We ran DFT-PBEsol on As1 Bi1 La2 (space group P4/mmm, no. 123) and found that its mean atomic volume is 31.9 A^3/atom.
We ran DFT-r2SCAN on C5 Nb2 Si2 Zr1 (space group P3m1, no. 156) and found that its unit cell dimension a is 3.298 Å, its lattice parameter c is 13.88 Å, its crystallographic density D_x is 4.994 g/cm³ and its mean nearest-neighbour (NN) spacing is 1.981 Å.
We ran DFT-PBEsol on HfGeO4 (space group C2/m) and found that its median optical transition energy is 9.082 eV.
We ran OFR2 on Al3 As2 P1 (space group P-3m1, no. 164) and found that its mean atomic volume is 17.4 A^3/atom.
We ran SevenNet-0 (machine-learned potential) on Cu1 Sc1 Te2 (space group I-42d, no. 122) (remark: without LO-TO splitting) and found that its highest-frequency Γ mode without LO–TO splitting is 225 1/cm.
We ran PBEsol+DMFT on Nb2 Ni1 S4 Se2 (space group C2/m, no. 12) (+2.4% shear, axes [001] and [010]) and found that its maximum dynamically screened moment of a d shell in the paramagnetic state is 0.061 μB, its largest instantaneous d-shell magnetic moment is 1.655 μB and its quasiparticle mass enhancement factor m*/m_b is 1.092.
We ran AM05 on Fe3SnGe (space group R-3m) (spins parallel) and found that its mean atomic volume is 14.4 A^3/atom.
When unstrained WN (hexagonal, P-6m2) is measured, the density is 15940 kg/m³. When WN (tungsten mononitride) (space group P6_3mc, no. 186) (biaxial ε_∥ = +0.8%, (0001) plane) is calculated with DFT-r2SCAN, the unit cell dimension a is 5.774 Å, the lattice parameter c is 5.718 Å, the crystallographic density D_x is 15.92 g/cm³, the mean nearest-neighbour (NN) spacing is 2.172 Å, the shortest N nearest-neighbour distance is 2.155 Å and the maximum first-shell N–neighbour separation r_max is 2.239 Å.
When beta-acetonitrile (C2H3N) is calculated with TASK, the effective mass of electrons is 1.41 m_0.
When mu-Ta7Co6 (biaxial ε_∥ = +0.5%, (0001) plane) is calculated with SevenNet-l3i5 (machine-learned potential), the mean atomic volume is 14.5 A^3/atom.
When Cu1 Ga4 Ni5 (space group P4/mmm, no. 123) (-2.4% biaxial strain in (001), no Poisson relaxation) is calculated with DFT-r2SCAN, the mean nearest-neighbour (NN) spacing is 2.430 Å, the shortest Ni nearest-neighbour distance is 2.402 Å and the maximum first-shell Ni–neighbour separation r_max is 2.877 Å.
When Au4 Ti1 (space group C2/m, no. 12) is calculated with PBEsol+DMFT, the maximum dynamically screened moment of a d shell in the paramagnetic state is 0.235 μB, the largest instantaneous d-shell magnetic moment is 1.659 μB and the quasiparticle mass enhancement factor m*/m_b is 1.202.
We ran vdW-DF2 on Co1 Ge1 Nb1 (space group Pnma, no. 62) (under uniaxial strain of +2.25% in the [001] direction, other dimensions fixed) and found that its density of states within about 0.4 eV of the Fermi energy is 0.657 states/eV per atom.
When Cs2ReF2I4 (space group I4/mmm) is calculated with DFT-HSE06, the largest atomic spin magnetic moment is 2.694 μB.
When Cr1 Rh3 (space group Pm-3m, no. 221) (biaxial ε_∥ = +1%, (001) plane) is calculated with DFT-PBEsol, the mean atomic volume is 13.2 A^3/atom.
We ran MACE-MPA-0 (machine-learned potential) on Co1 Ge1 W1 (space group Pnma, no. 62) and found that its lowest q = 0 optical phonon frequency ν_opt (minus sign if imaginary) is 63.77 1/cm.